1. freestanding TiO2 thin film with (110) surfaces and 4 cation layers derived from the orthorhombic α-PbO2-type structure (Pbcn), indices in the a, b, c = 4.5, 5.5, 4.9 Å setting, adsorbate-free: r2SCAN+rVV10 (remark: not checked against measurements; these methods wrongly put other TiO2 phases below rutile) energy relative to bulk rutile (P42/mnm) 351.7 meV per cation, E_bulk(parent crystal) − E_bulk(rutile, P42/mnm) -26.6 meV per cation